Computed values

monoclinic Pb3S2I2 (space group C2/m, #12) by PET-MAD-S 1.6 (machine-learned potential) -> energy of formation -0.8 eV/atom
ZrRu2Si2 (space group I4/mmm) by DFT (r2SCAN) -> volume 16 Å³/atom
triclinic ordered SrSbO2Br0.5Cl0.5 (space group P-1, #2), superlattice, 2/2 stacking by hybrid DFT (HSE06) -> volume 22 Å³/atom
orthorhombic Sc3GeS2 (space group Immm, #71) by SevenNet-0 (machine-learned potential) -> volume 19 Å³/atom
Co4Ni4N (space group I4/mmm), 1 + 1 superlattice by hybrid DFT (HSE06) -> density of states within about 0.4 eV of the Fermi level 0.359 states/eV per atom, spin polarisation near the Fermi level -37.13 %, largest spin moment on one atom 1.975 μB
tetragonal CaYSeS (space group P4mm, #99), superlattice, 4/4 stacking by hybrid DFT (HSE06) -> energy of formation -2.1 eV/atom
hexagonal Hf2HgN (space group P63/mmc, #194) by r²SCAN+SOC -> density of states within about 0.4 eV of the Fermi level 0.326 states/eV per atom
PtAlIn (space group P4/mmm), 2 + 2 superlattice by DFT-PBEsol -> bulk modulus 122 GPa